| crystal | space group | system | measured | functional | remark | result |
|---|---|---|---|---|---|---|
| CdZnTe2 | Cm | - | - | PBEsol+D3(BJ) | - | hole mass (harmonic mean over directions) 0.215 m_e |
| monoclinic Al2O3 | #14 | - | Al2O3 (phase not stated): band gap = 8.8 eV (approximate) | mBEEF | - | computed band gap 5.5 eV |
| monoclinic In7P3AsSb3 | #8 | Ge substitutional on P (Ge_P) (site 2 of 3), 1 out of 9 | - | HSE06 | - | computed gap between filled and empty levels 0.000 eV |
| triclinic ordered Sn3SbTe0.5Se1.5 | #2 | - | - | r2SCAN | - | density of states within about 0.4 eV of the Fermi level 0.445 states/eV per atom |
| orthorhombic Be2CdSe3 | #43 | - | - | PBEsol | - | formation energy -0.7 eV/atom |
| Ta2MoZn2 | P4/mbm | - | - | AM05 | - | computed band gap 0.0 eV |
| rhombohedral TiW | #146 | Ta substitutional on W (Ta_W) (12-fold site), 1 out of 16 | - | r2SCAN | - | density of states within about 0.4 eV of the Fermi level 0.960 states/eV per atom |
| (100) tetragonal Pt5NiGeSi2 surface | #119 | thickness t = 7.8 Å | - | HSE06 | - | work function 5.0 eV |
| macedonite (PbTiO3) | - | Si substitutional on Pb (Si_Pb), 1 out of 8 | - | HSE06 | - | computed gap between filled and empty levels 1.668 eV |
| tetragonal FeRh4ZnIn2 | #123 | neutral In vacancy (V_In) (site 1 of 2), 32 atoms per supercell | - | PBEsol | - | density of states within about 0.4 eV of the Fermi level 0.509 states/eV per atom; spin polarisation near the Fermi level -4.73 %; net spin moment of the cell 17.71 μB; largest spin moment on one atom 3.308 μB |
| Sr2Bi2O2Te3 | C2/m | - | - | MACE-MPA-0 (machine-learned potential) | - | lowest optical phonon at the zone centre (negative if imaginary) 40.74 cm⁻¹ |
| monoclinic Al2B2N3As | #8 | - | - | PET-OMAD-S (machine-learned potential) | doubtful: the cell is unstable against strain in DFT | shear modulus (Hill average) 47.04 GPa; Young's modulus (Hill average) 123.9 GPa; Poisson's ratio (Hill average) 0.317; longitudinal speed of sound in a polycrystal 7.293 km/s; transverse speed of sound in a polycrystal 3.773 km/s; elastic Debye temperature 547.8 K |
| Cr15Sb | Immm | close pair | - | MS0 | doubtful: it includes the strain energy of another functional's geometry | interaction energy of the pair (negative for attraction) 0.679 eV |
| rhombohedral Au2GeSb | #166 | neutral antisite Ge on the Sb sublattice (Ge_Sb), pure-element reservoirs, 28-atom supercell | - | MS-PBEl | doubtful: it includes the strain energy of another functional's geometry | formation energy 0.4 eV |
| tetragonal Cu5S4 | #121 | neutral Cu vacancy (V_Cu) (site 1 of 3), Cu-rich limit, 36-atom supercell | - | PBEsol | - | formation energy 0.3 eV |
| tetragonal Ba2Ag6As5 | #139 | neutral Ba vacancy (V_Ba), 26 atoms per supercell | - | r2SCAN | - | mean outward shift of the defect site's first shell of neighbours -0.108 Å; largest shift of a host atom 0.301 Å |
| B1 InAs | - | Pt substitutional on In (Pt_In), 1 out of 16 | - | SevenNet-0 (machine-learned potential) | - | substitution energy -0.4 eV |
| rhombohedral Ag5Sn | #155 | - | - | r2SCAN+SOC | - | density of states within about 0.4 eV of the Fermi level 0.273 states/eV per atom |
| (110) monoclinic Ga2Si2O7 surface | #12 | thickness t = 4.8 Å | - | HSE06 | - | electron affinity 4.0 eV |
| tetragonal TiAl2 | #139 | neutral Al vacancy (V_Al), 27 atoms per supercell | - | r2SCAN | - | density of states within about 0.4 eV of the Fermi level 0.628 states/eV per atom |
| (10-10) hexagonal Ta2VFe3 surface | #194 | thickness t = 4.2 Å | - | PBEsol | - | surface energy 3.4 J/m2 |
| (100) monoclinic In3GaAl2N6 surface | #5 | thickness t = 9.9 Å | - | MS0 | - | ionization potential 5.3 eV |
| Sc5AlN6 | Cmmm | neutral Li interstitial, 24-atom cell, from the pure elements | - | HSE06 | doubtful: it includes the strain energy of another functional's geometry | formation energy 2.9 eV |
| (110) tetragonal Ir2CoZn surface | #99 | thickness t = 5.7 Å | - | r2SCAN | - | magnetic moment 0.5 μB/atom |
| monoclinic BiNbO4 | #15 | - | BiNbO4 (phase not stated): density = 7.297 g/cm³ (from XRD lattice parameters) | HSE06 | - | lattice constant a 7.140 Å; lattice constant b 11.24 Å; lattice constant c 5.080 Å; density 7.745 g/cm³; mean distance to the nearest neighbour 1.966 Å; β of the conventional cell 129.7 ° |
| Ca2VO4 | Pbam | (010) surface, 4.6 Å film | - | HSE06 | - | surface energy 1.5 J/m2 |
| hexagonal ordered W0.25Mo0.75STe | #187 | - | - | r2SCAN+rVV10 | - | lattice constant a 3.338 Å; lattice constant c 26.75 Å |
| (0001) hexagonal Co3Ni surface | #194 | thickness t = 7.9 Å | - | PET-OMat-S (machine-learned potential) | - | surface energy 2.1 J/m2 |
| cubic Hg3S2F2 | #199 | - | - | r2SCAN+D4 | - | computed widest gap near the Fermi level 2.435 eV; computed gap between filled and empty levels 2.435 eV |
| monoclinic Ga6NP3As2 | #6 | - | - | M05 | doubtful | computed widest gap near the Fermi level 0.875 eV; computed gap between filled and empty levels 0.875 eV |
| orthorhombic V3C2 | #63 | Fe substitutional on vanadium (Fe_V) (4-fold site), 1 out of 18 | - | r2SCAN+rVV10 | - | density of states within about 0.4 eV of the Fermi level 0.557 states/eV per atom |
| monoclinic BaVAs2O8 | #12 | - | - | r2SCAN | - | largest spin moment on one atom 0.857 μB |